First-principles data

## hole-induced peroxide defect (self-trapped holes, net charge +2) in amorphous In-Ga-Zn oxide of atomic ratio In:Ga:Zn = 2:1:1, charge +2, as a peroxide ion, with O bonded to Zn at 2.18 Å, In at 2.22 Å, In at 2.28 Å, and O bonded to In at 2.20 Å, In at 2.45 Å
r2SCAN results
remark: a learned potential made the glass
O-O bond length: 1.490 Å
highest harmonic wavenumber of the defect's atoms, with the host held: 839 cm-1
mean Bader charge of that O: -0.71 e

## O2 molecule at an interstitial site in amorphous InGaZnO with an In:Ga:Zn ratio of 1:1:2, charge -1, as a superoxide ion, with O bonded to Zn at 2.16 Å, and O bonded to Ga at 2.13 Å
r2SCAN results
remark: a learned potential made the glass
O-O bond length: 1.320 Å
highest harmonic wavenumber of the defect's atoms, with the host held: 1195 cm-1
mean Bader charge of that O: -0.40 e

## interstitial molecular O2 in low-density amorphous InGaZnO4 (ρ = 5.53 g/cm³), charge -1, as a superoxide ion, with O bonded to Ga at 2.13 Å, and O bonded to In at 2.33 Å
r2SCAN results
remark: a learned potential made the glass
O-O bond length: 1.320 Å
highest harmonic wavenumber of the defect's atoms, with the host held: 1192 cm-1
mean Bader charge of that O: -0.38 e

## oxygen interstitial defect in a-In-Ga-O, In/Ga = 1/1, charge 0, as a peroxide ion, with O bonded to Ga at 1.92 Å, In at 2.27 Å, and O bonded to Ga at 1.91 Å, Ga at 2.05 Å
r2SCAN results
remark: a learned potential made the glass
O-O bond length: 1.465 Å
highest harmonic wavenumber of the defect's atoms, with the host held: 902 cm-1
mean Bader charge of that O: -0.70 e

## oxygen interstitial defect in a-Ga-Zn-O, Ga/Zn = 2/1, charge 0, as a peroxide ion, with O bonded to Ga at 2.04 Å, Ga at 2.21 Å, and O bonded to Zn at 1.94 Å, Ga at 2.03 Å
r2SCAN results
remark: a learned potential made the glass
O-O bond length: 1.486 Å
highest harmonic wavenumber of the defect's atoms, with the host held: 883 cm-1
mean Bader charge of that O: -0.72 e

## an interstitial O2 molecule in amorphous In-Ga-Zn oxide (In:Ga:Zn = 4:2:3), charge -1, as a superoxide ion, with O bonded to Ga at 2.25 Å, In at 2.43 Å, and O bonded to In at 2.22 Å, In at 2.32 Å
r2SCAN results
remark: a learned potential made the glass
O-O bond length: 1.335 Å
highest harmonic wavenumber of the defect's atoms, with the host held: 1088 cm-1
mean Bader charge of that O: -0.43 e

## O2 molecule at an interstitial site in amorphous InGaZnO with an In:Ga:Zn ratio of 1:4:1, charge 0, as a triplet O2 molecule, with O bonded to Zn at 2.44 Å, and O bonded to no metal
r2SCAN results
remark: a learned potential made the glass
O-O bond length: 1.215 Å
highest harmonic wavenumber of the defect's atoms, with the host held: 1511 cm-1
mean Bader charge of that O: -0.09 e

## interstitial O2 in a-In2O3, charge -1, as a superoxide ion, with O bonded to In at 2.36 Å, In at 2.51 Å, and O bonded to In at 2.36 Å, In at 2.65 Å
r2SCAN results
remark: a learned potential made the glass
O-O bond length: 1.330 Å
highest harmonic wavenumber of the defect's atoms, with the host held: 1144 cm-1
mean Bader charge of that O: -0.43 e

## single O2 molecule in an interstitial position in amorphous 3:1 In-Ga oxide, charge 0, O2 molecule with spin multiplicity 3, neither oxygen atom bound to a metal
r2SCAN results
remark: a learned potential made the glass
O-O bond length: 1.218 Å
highest harmonic wavenumber of the defect's atoms, with the host held: 1476 cm-1
mean Bader charge of that O: -0.10 e

## an interstitial O2 molecule in amorphous In-Ga-Zn oxide (In:Ga:Zn = 4:1:1), charge 0, as a triplet O2 molecule, with O bonded to no metal, and O bonded to no metal
r2SCAN results
remark: a learned potential made the glass
O-O bond length: 1.211 Å
highest harmonic wavenumber of the defect's atoms, with the host held: 1539 cm-1
mean Bader charge of that O: -0.07 e

## a-In-Ga-Zn-O (In:Ga:Zn = 1:3:2) containing an O_i defect, charge 0, as a peroxide ion, with O bonded to Ga at 1.87 Å, Zn at 2.06 Å, Zn at 2.44 Å, and O bonded to Zn at 1.94 Å, Zn at 1.99 Å
r2SCAN results
remark: a learned potential made the glass
O-O bond length: 1.485 Å
highest harmonic wavenumber of the defect's atoms, with the host held: 893 cm-1
mean Bader charge of that O: -0.71 e

## O2 molecule at an interstitial site in amorphous InGaZnO with an In:Ga:Zn ratio of 3:1:1, charge 0, O2 molecule with spin multiplicity 3, neither oxygen atom bound to a metal
r2SCAN results
remark: a learned potential made the glass
O-O bond length: 1.212 Å
highest harmonic wavenumber of the defect's atoms, with the host held: 1518 cm-1
mean Bader charge of that O: -0.07 e